intermetallic PdAu2In (space group Fm-3m, no. 225); DFT-PBEsol; calculated E_gap: 0.00 eV
PtZnAg2 (space group P4mm); DFT-HSE06; calculated E_gap: 0.00 eV